r2SCAN+rVV10 run on one Pb atom on free-standing monolayer h-BN with a 21.8° tilt boundary of pentagons and heptagons, with B-B bonds (remark: not checked against measurements; assumes that the spin changes freely) finished: activation energy for passing through the sheet from above, starting from the landing site = 7.37 eV, Ea for penetration of the sheet from below, from the landing site = 7.36 eV
r2SCAN+rVV10 run on otherwise clean GaN(10-10), reaction CH3* + H* → CH4(g) (recombinative desorption) at two bonded surface atoms (Ga-CH3 and N-H), 1.32 nm² cell finished: ZPE contribution to the activation energy = -0.15 eV, change in the reaction energy on including ZPE, with the products fully separated = -0.07 eV
RPBE on rescaled r2SCAN geometries run on one additional Cl atom incorporated in an amorphous Ti42Si8N50 matrix, in one cell, at the highest saddle of the easiest endless path, with nearby atoms Ti 2.24, Ti 2.37, Si 2.44, Ti 2.47, N 2.57 Å away, without zero-point energy (remark: not checked against measurements; a most stable site has a host atom moved to another place, and a lower one may have been missed; for H in metallic glasses such barriers are mostly above the measured ones; a learned potential made the glass) finished: activation energy of the diffusion coefficient = 3.04 eV
PBE0-D3(BJ)//ωB97X-D3(BJ) run on the gas-phase dissociative ionization e⁻ + SiHFBr2 → SiHFBr⁺ + Br + 2 e⁻ (remark: not checked against measurements) finished: thermodynamic threshold (T = 0 K) = 12.00 eV
HSE06-D3(BJ)//r2SCAN+rVV10 run on H/Si(111) at a coverage of one H on every top-layer Si atom, etch step (*Si)GeHCl2 + HCl(g) → *SiH + GeHCl3(g) (HCl breaking the last Ge-Si back bond), A_cell = 1.15 nm² (remark: its k-points omit Γ, so the gap may be too wide) finished: lowest unoccupied energy level of the slab relative to vacuum after the reaction step and removal of any gaseous product = -3.42 eV
RPBE run on Ni (Fm-3m), B migration by the interstitial mechanism, path: the lowest for long-range travel (remark: this method missed its lab check) finished: lowest principal component of the activation elastic dipole tensor, transition state minus the orientation average of the ground state (positive if the crystal expands) = -6.9 eV, middle eigenvalue of ΔP = P_saddle − ⟨P_ground state⟩, with ⟨ ⟩ the average over orientations (positive for lattice expansion) = -1.8 eV, largest principal value of the saddle-point elastic dipole tensor relative to the orientationally averaged ground-state dipole tensor (positive for lattice expansion) = 15.7 eV
LDA run on P42/nmc HfO2 with 6.25 cation% Si layered plane by plane into adjacent cation planes normal to the polar phase's c-axis, variable-cell relaxation to zero stress, Hf30Si2O64 supercell (remark: not checked against measurements; the tetragonal cell is distorted, and is tetragonal only on average) finished: computed E_gap (counting any defect levels) = 4.3 eV
CCSD(T)//ωB97X-D3(BJ) run on the gas-phase dissociative ionization e⁻ + P(SH) → P⁺ + SH + 2 e⁻ (remark: not checked against measurements; a ground state's spin is unsure) finished: thermodynamic threshold (T = 0 K) = 13.08 eV
scalar-relativistic ωB97M-V run on two-atom system of uncharged Xe and Re in free space, lowest-energy electronic solution found, vs. two non-interacting atoms (remark: not checked against measurements; lacks spin-orbit coupling, which matters here) finished: E_int at R = 1.2 Å = 142.8 eV, E_int at R = 1.3 Å = 96.39 eV, E_int at R = 1.4 Å = 65.17 eV, E_int at R = 1.5 Å = 44.05 eV, E_int at R = 1.6 Å = 29.99 eV, E_int at R = 1.8 Å = 14.21 eV
r²SCAN run on a-InGaZnO4 at a low density of 5.24 g/cm³, O atom (bonded to 2 In, 1 Ga and 1 Zn; 3.83 Å from the defect) at an O vacancy (charge +2; the missing O was bonded to 1 In, 1 Ga and 1 Zn; nearest metals In at 2.6 Å, Zn at 2.9 Å and Zn at 3.4 Å) (remark: not checked against measurements; a learned potential made the glass; includes a lasting rearrangement of the glass; without the cell's charged background, about 0.2 eV higher per unit of positive charge; with the core hole its sign may differ) finished: initial-state O 1s core-level shift (CLS) from the mean O binding energy in the defect-free film = 0.34 eV, initial-state O 1s core-level binding energy shift relative to the same atom in the defect-free structure = 0.13 eV
transition-state theory on rev-vdW-DF2//r2SCAN+rVV10 (no better than guessing on published processes) run on bare Cu(111) vs. methylated a-SiO2 as a SiOCH model (2.8 nm⁻² Si-CH3, 1.4 nm⁻² OH), initial uptake of bis(ethylcyclopentadienyl)ruthenium after the inhibitor butanethiol (100 Pa; a full layer wherever it stays), at 10 Pa precursor (remark: this method missed its lab check on sticking probabilities; first steps on ideal surfaces, not a film's selectivity; one patch of a glass that a learned potential made; the slab may have a lower form; this approach missed its lab check on selectivity; uptake on Cu(111) is rough; uptake on SiOCH may be too high) finished: log10 of the ratio of the uptake rate on Cu(111) to that on SiOCH at 250 °C = -14.4
r²SCAN run on wurtzite AlN (P63mc), Y on Al's site next to a vacancy of Al, net spin 2 μB at charge +1 and 3 μB at charge 0, in a metastable form at charge 0 (remark: the same atoms are lower as another defect; a lower electronic state was found; such values missed their lab check) finished: reorganisation energy λ for q = +1, starting at the q = 0 equilibrium geometry = 1.20 eV, mean number of phonons emitted (Huang–Rhys factor) on relaxing in charge state +1 from the charge 0 geometry = 26, effective vibrational energy ħΩ of the charge +1 state along the +1/0 configuration coordinate = 41 meV, reorganisation energy λ for q = 0, starting at the q = +1 equilibrium geometry = 1.13 eV, mean number of phonons emitted (Huang–Rhys factor) on relaxing in charge state 0 from the charge +1 geometry = 24, effective vibrational energy ħΩ of the charge 0 state along the +1/0 configuration coordinate = 43 meV
LDA on r2SCAN+rVV10 geometries run on free-standing ZrO2 slab (parent phase: polar orthorhombic Pca21, orientation: (111), cation layers: 8), polar axis ∥ c, adsorbate-free (remark: not checked against measurements; includes the effect of the field from its faces' net charge) finished: slab energy in excess of the bulk crystal divided by the total area of both surfaces = 1.627 J/m^2, energy with respect to the bulk monoclinic (P21/c) phase = 330.5 meV per cation
harmonic transition-state theory on optB88-vdW//rev-vdW-DF2 run on surface reaction SiHCl_ads → SiH_ads + Cl_ads on single-crystal Rh(111) (remark: the same calculation in rev-vdW-DF2 missed its lab check on barriers) finished: log10 of the forward rate constant in s⁻¹ at 200 °C = 11.7, log10 of the forward rate constant in s⁻¹ at 300 °C = 11.9, log10 of the forward rate constant in s⁻¹ at 400 °C = 12.0, log₁₀(k_−1/s⁻¹), reverse step, per site with θ = 1 for each reacting adsorbate, T = 300 °C = 8.5
PBEsol on rescaled r2SCAN geometries (VASP) run on BP (boron phosphide) (F-43m), Cd substituting for B at the (111) coherent twin boundary, rotation twin, q = -1 (remark: not checked against measurements; uncertain by about 0.005 eV from the potential step across the fault) finished: dopant segregation energy at the site closest to the fault plane, taken from the side of the polar fault with the lower dopant energy, negative values meaning segregation is favored = -0.191 eV
PBE0-D3(BJ)/SMD//B3LYP-D4 run on silicon nitride Si-N hydrolysis (aqueous, H2PO4⁻-assisted, cluster model SiF3-N(SiH3)2), associative attack at 1 molar etchant, with 3 more water molecules included explicitly (remark: this method missed its lab check) finished: free energy of the pre-reaction complex with respect to the isolated reactants at 25 °C = 32.8 kJ mol⁻¹, relative Gibbs energy of TS1 (Si-O bond forming and H transfer, 25 °C, separated reactants taken as zero) = 39.4 kJ mol⁻¹, ΔG(INT1, adduct) at 25 °C relative to separated reactants = -17.9 kJ mol⁻¹, Gibbs free energy of TS2 (Si–O bond formation) relative to the separated reactants at 25 °C = 15.0 kJ mol⁻¹, relative Gibbs energy of the adduct INT2 (25 °C, separated reactants as zero) = -0.6 kJ mol⁻¹, ΔG‡ for Si-O cleavage with H transfer via TS3 measured from the separated reactants at 25 °C = 28.5 kJ mol⁻¹
a mean-field microkinetic model on RPBE//rev-vdW-DF2 (worse than guessing on published processes) run on thermal ALD of RuAl on Al-terminated RuAl(100) from Ru(Me-amd)2(CO)2, then AlH(CH3)2, doses: 10 Pa for 2 s then 100 Pa for 10 s, with 5 s purges, Me-amd: N,N'-dimethylacetamidinate (remark: this model missed its lab check; depends on steps whose barriers are unknown; growth from the precursor alone may be false; the precursor already loosens a ligand as it lands; the model has no sink for the precursor's carbon, so any that stays limits growth; some by-products' volatility is assumed; the cycles deposit an excess of the co-reactant's metal; the co-reactant alone keeps depositing its own metal) finished: net number of Al atoms deposited per unit area per cycle at 300 °C = 6.5 atoms/nm², net number of Ru atoms deposited per unit area per cycle at 300 °C = 0.00 atoms/nm², net number of Al atoms deposited per unit area per cycle at 400 °C = 430 atoms/nm², net number of Ru atoms deposited per unit area per cycle at 400 °C = 0.00 atoms/nm²
transition-state theory on HSE06-D3(BJ)//r2SCAN+rVV10 run on Si(001)-(2×1)-H surface, reaction C (second layer) + Si (top layer) → C (top layer) + Si (second layer) (direct exchange between the top two layers; the two bonded atoms swap places directly, with no adatom or vacancy to help), in-plane supercell area 2.36 nm² (remark: not checked against measurements; a spin crossing wasn't calculated; a structure isn't fully relaxed; its electronic state is in doubt) finished: log10 k (k in s⁻¹) at 400 °C = -8.6, log10 k (k in s⁻¹) at 600 °C = -3.5, log10 k (k in s⁻¹) at 800 °C = -0.3, log10 k (k in s⁻¹) at 1000 °C = 1.9
RPBE on rescaled r2SCAN geometries run on TiAl (titanium aluminide) (P4/mmm), S bound to the Al vacancy (remark: not checked against measurements; run without spin, though r2SCAN would give the crystal moments) finished: log₁₀ cv for 50% S trapping at 100 °C (cv in vacancies per host atom) = -40.0, log₁₀ cv for 50% S trapping at 400 °C (cv in vacancies per host atom) = -23.0, log₁₀ cv for 50% S trapping at 800 °C (cv in vacancies per host atom) = -15.1
PBE0-D3(BJ)//ωB97X-D3(BJ) run on gaseous AlH2F, name: fluorodihydridoaluminium (remark: not checked against measurements) finished: EA_ad = 0.46 eV, anion vertical detachment energy = 1.23 eV
r2SCAN+rVV10 run on FE HfO2(111) (Pca2_1) between Si-terminated CoSi2(111) plates with no voltage across them, 6 cation planes thick, fluorite-type CoSi2 strained to fit the film, abrupt single-domain model, polarization counted from cubic fluorite, at the interface that the polarization points toward (remark: not checked against measurements; the electrode is strained by up to 5.3%) finished: interlayer spacing between the last cation layer of the film and the first electrode layer = 2.62 Å, buckling of the first electrode layer = 0.27 Å, areal Bader charge density of the nearer half of the electrode = -0.18 e/nm², mean Bader charge q_Bader of the film's outermost O = -1.36 e, maximum vertical offset Δz of the film's O from its outermost cations (positive toward the electrode) = 0.84 Å
HSE06 ΔSCF on r2SCAN geometries run on amorphous multicomponent oxide with In, Ga and Zn cations in a mole ratio of 2:1:3, In atom (neighbours O at 2.05, 2.10, 2.17, 2.18 and 2.20 Å; nearest metal Zn at 3.00 Å; 3.73 Å from the defect) at interstitial H (charge +1; as a hydroxyl; nearest metals Zn at 2.3 Å, Zn at 2.3 Å, Zn at 2.7 Å, Zn at 2.7 Å and Ga at 2.8 Å) (remark: not checked against measurements; a learned potential made the glass; without the cell's charged background, about 0.2 eV higher per unit of positive charge) finished: In 3d binding energy relative to the average for indium in the defect-free film = 0.02 eV
transition-state theory on HSE06-D3(BJ)//r2SCAN+rVV10 run on amorphous Al2O3 surface bearing 7.2 OH groups per nm², reaction Mo(CO)6 → Mo(CO)5* + CO at a full inhibitor layer of pivalic acid (bound by tBuCOOH + OH* → C5H9O2* + H2O; 3.6 per nm²), less one molecule per cell,, supercell area 1.11 nm², p_gas = 10 Pa (remark: not checked against measurements; one patch of a glass that a learned potential made; the slab has a lower form; with estimated vibrations) finished: log10 of the forward rate constant from the adsorbed state (s⁻¹) at 250 °C = -8.9
GGA-PBEsol run on wurtzite ZnO alloyed with Li and Sc at 8.33% and 8.33% of the cation sites, respectively, zero stress, one Zn40Li4Sc4O48 special quasirandom structure (SQS), single-domain (remark: the same calculation in r2SCAN+rVV10 missed its lab check) finished: 33 component of the piezoelectric strain tensor d = 16.8 pm/V, 31 component of the piezoelectric strain tensor d = -7.6 pm/V, 15 component of the piezoelectric strain tensor d = -12.3 pm/V, film piezoelectric modulus d33,f under substrate clamping, along c = 7.74 pm/V
RPBE//rev-vdW-DF2 run on reaction Ti(N(CH3)2)2(NH3)(Cp)* → Ti(N(CH3)2)2(Cp)* + NH3* on N/Ti-terminated TiN(100) finished: ETS − EIS, with the adsorbed reactant as initial state = 0.31 eV
rev-vdW-DF2 run on CH3 on the Al-precovered (12.8 atoms nm⁻²), Al/Ni-terminated NiAl(110) surface, slab cell with a surface area of 0.94 nm² (remark: this method missed its lab check on clean surfaces; the surface itself rearranges) finished: chemisorption or physisorption energy (negative if bound) = -2.32 eV, E_ads − E_ads(clean surface), positive if weaker = -0.64 eV
CCSD(T)//ωB97X-D3(BJ) run on the gas-phase dissociation In(OSiH3) → In + SiH3O (remark: not checked against measurements) finished: BDE(0 K) = 4.51 eV
r2SCAN+rVV10 run on Al/Cl co-substituted anatase TiO2 with 1 Al on the Ti sublattice and 1 Cl on the O sublattice per 16 f.u., most stable arrangement identified, P1 cell fully relaxed at 0 GPa, ideal anatase axis convention with a ≤ b (remark: not checked against measurements; includes local shifts around the defects) finished: site-averaged Ti polar displacement δa = 0.026 Å, site-averaged Ti polar displacement δb = 0.010 Å, mean Ti polar displacement ⟨uc⟩ = 0.026 Å
PBEsol on HSE06 geometries run on bilayer of a-Al2O3 on top of a-InGaZnO4, mean line of the regular Zn atoms inside the amorphous InGaZnO4 in a stack (remark: one small model of the interface) finished: 1σ site-to-site variation in initial-state ΔBE(Zn 2p) = 0.21 eV
transition-state theory on r2SCAN+rVV10 run on amorphous TiO2 surface bearing 4.1 OH groups per nm², reaction O-[C6H11]* + Hf(NMe2)4 → O-Hf(NMe2)3* + [C6H11]NMe2 (Hf(NMe2)4 = tetrakis(dimethylamido)hafnium) at a full inhibitor layer of 3-hexyne (bound by hexyne + H* → C6H11*; 2.7 per nm²), less one molecule per cell,, supercell area 1.46 nm², p_gas = 10 Pa (remark: not checked against measurements; one patch of a glass that a learned potential made; with estimated vibrations) finished: lg(r_net / s⁻¹) per site, competing pathways excluded, T = 150 °C = -2.0, lg(r_net / s⁻¹) per site, competing pathways excluded, T = 250 °C = -2.8, lg(r_net / s⁻¹) per site, competing pathways excluded, T = 350 °C = -3.2
GGA-PBEsol run on wurtzite GaN containing 8.33 at.% scandium relative to total cations, zero pressure, one Ga44Sc4N48 SQS (remark: the same calculation in r2SCAN+rVV10 missed its lab check) finished: ordinary component of the high-frequency dielectric tensor, E ⊥ c = 5.95, extraordinary component of the high-frequency dielectric tensor, E ∥ c = 6.14
rev-vdW-DF2//r2SCAN+rVV10 run on amorphous HfF4, reaction Hf* + F* + Al(CH3)3(g) → Hf(CH3)* + AlF(CH3)2(g) at a top Hf atom (originally bonded to 6 F), 1.39 nm² slab cell (remark: not checked against measurements; one site of one small amorphous model) finished: ligand uptake energy (negative = exothermic) = 0.20 eV